crystal & symmetry & case & method & remark & result \\
\hline
Cd1 Cs1 Na1 S2 & #119 & - & PET-OMAD-S (machine-learned potential) & - & bulk modulus K 23 GPa \\
As1 H1 Sr1 & #11 & - & PBEsol & - & E$_{form}$ -0.73 eV per atom \\
ordered K$_{0.5}$Rb$_{1.5}$PtH$_2$ & #115 & ε_[100] = -0.8%, uniaxial & r2SCAN+D3(BJ) & - & mean clamped-ion dielectric constant 3.224; static refractive index n(0) averaged over directions 1.796 \\
Al3 As2 Cu1 Se2 & #115 & - & PBEsol & without LO-TO splitting & highest Γ-point phonon frequency 394 cm⁻¹ \\